reaction MoO2(acac)2* → MoO2(acac)* + acac* on Mo(110) precovered with 4.6 NH per nm², 1.75 nm² cell, acac: acetylacetonate by harmonic transition-state theory on rev-vdW-DF2 (remark: this method missed its lab check on clean surfaces' barriers; only an estimate, as no saddle converged; may be too fast, as any rise to the separated fragments isn't counted) => log10 k_f(200 °C) in s⁻¹ -3.6, log10 k_f(300 °C) in s⁻¹ -0.5, log10 k_f(400 °C) in s⁻¹ 1.7, base-10 logarithm of the reaction probability per incident gas molecule at 300 °C, if not blocked by the layer 0.0
reaction Ru(chd)(CO)3* + O* → Ru(CO)3* + cyclo[CH(O)CH2CH2CHCHCH]* on Ru(10-15) precovered with 5.9 O per nm², 1.69 nm² cell, chd: 1,3-cyclohexadiene by harmonic transition-state theory on RPBE//rev-vdW-DF2 (remark: a ligand is bound by another atom than usual; the layer rearranges into a higher form than its reference, and a lower one may exist; an adsorbed state may be short-lived; the barrier may be far too high, as the path may not begin at the reactant's lowest pose; the search may have missed a lower arrangement of the layer; only an estimate, as no saddle converged; may be too fast, as any rise to the separated fragments isn't counted) => log10 of the forward reaction rate per site in s⁻¹ at unit coverages and 200 °C -5.6, log10 of the forward reaction rate per site in s⁻¹ at unit coverages and 300 °C -2.1, log10 of the forward reaction rate per site in s⁻¹ at unit coverages and 400 °C 0.3
surface reaction CF3CO_ads → CCF3_ads + O_ads on Ir(111) with 5.8 × 10¹⁴ cm⁻² of preadsorbed O, slab cell with a surface area of 1.03 nm² by harmonic transition-state theory on RPBE//rev-vdW-DF2 (remark: the barrier may be too high, as the path starts above the reactants' lowest state) => log10 k_f(200 °C) in s⁻¹ -9.4, log10 k_f(300 °C) in s⁻¹ -5.5, log10 k_f(400 °C) in s⁻¹ -2.8, log10 k_b (s⁻¹ per site, unit coverages) at 300 °C -1.5
surface step HCOOH* + Cl* → HCOO* + HCl* on the (100) face of rhodium by harmonic transition-state theory on RPBE//rev-vdW-DF2 (remark: freeing the products takes more than this barrier; probably too high; no saddle, and the path may rise further; a reactant or product has no intact minimum) => log10 of the forward reaction rate per site in s⁻¹ at unit coverages and 200 °C 4.2, log10 of the forward reaction rate per site in s⁻¹ at unit coverages and 300 °C 5.9, log10 of the forward reaction rate per site in s⁻¹ at unit coverages and 400 °C 7.1
CNH2(ads) → CNH(ads) + H(ads) on Al-terminated Ni2Al3(10-11) by harmonic transition-state theory on optB88-vdW//rev-vdW-DF2 (remark: the same calculation in rev-vdW-DF2 missed its lab check on barriers) => log10 k_f(200 °C) in s⁻¹ -2.2, log10 k_f(300 °C) in s⁻¹ 0.5, log10 k_f(400 °C) in s⁻¹ 2.5, log10 k_b (s⁻¹ per site, unit coverages) at 300 °C -2.0
reaction Cu(P(CH3)3)(acac)* → Cu(CH3C(O)CHC(CH2)O)(P(CH3)3)* + H* on Al-terminated θ-CuAl2(001) precovered with 21.9 Cu per nm², 1.83 nm² cell, acac: acetylacetonate by harmonic transition-state theory on rev-vdW-DF2 (remark: this method missed its lab check on clean surfaces' barriers; the surface itself rearranges; a bond is so stretched that an adsorbate may be little more than its pieces; the layer rearranges into a lower form than its reference; an adsorbed state may be short-lived; it may split as it lands; counts from the reactant's rearranged layer; the top may be too high, as its layer is in a higher form than the reactant's; the layer is metastable; may be too fast, as any rise to the separated fragments isn't counted) => log10 k_f(200 °C) in s⁻¹ 2.0, log10 k_f(300 °C) in s⁻¹ 3.7, log10 k_f(400 °C) in s⁻¹ 4.9
the reaction AlI* → Al* + I* on Al/Cu-terminated η2-CuAl(001) (axes b < c < a) by harmonic transition-state theory on RPBE//rev-vdW-DF2 => log10 k_f(200 °C) in s⁻¹ 10.4, log10 k_f(300 °C) in s⁻¹ 10.7, log10 k_f(400 °C) in s⁻¹ 11.0, log10 k_b (s⁻¹ per site, unit coverages) at 300 °C 9.6, log10 of the fraction of gas-phase collisions with the surface that lead to reaction at 300 °C 0.0
the reaction Al(CH3)2ClF* → Al(CH3)2F* + Cl* on Al/Ru-terminated RuAl(110) by harmonic transition-state theory on r2SCAN+rVV10//rev-vdW-DF2 (remark: the same calculation in rev-vdW-DF2 missed its lab check on barriers; an adsorbate has partly split; the slab's lower magnetic state isn't used) => log10 k_f(200 °C) in s⁻¹ 12.1, log10 k_f(300 °C) in s⁻¹ 12.2, log10 k_f(400 °C) in s⁻¹ 12.2
the reaction Ni(CH2CHCH2)2* → Ni(CH2CHCH2)* + CH2CHCH2* on Al/Ni-terminated NiAl(110) precovered with 6.4 CH3 per nm², 0.94 nm² cell by harmonic transition-state theory on r2SCAN+rVV10//rev-vdW-DF2 (remark: the same calculation in rev-vdW-DF2 missed its lab check on clean surfaces' barriers; the barrier may be far too high, as the path may not begin at the reactant's lowest pose; the layer rearranges into a higher form than its reference, and a lower one may exist; may be too fast, as any rise to the separated fragments isn't counted) => log10 k_f(200 °C) in s⁻¹ 0.0, log10 k_f(300 °C) in s⁻¹ 2.1, log10 k_f(400 °C) in s⁻¹ 3.5, base-10 logarithm of the reaction probability per incident gas molecule at 300 °C, if not blocked by the layer -9.4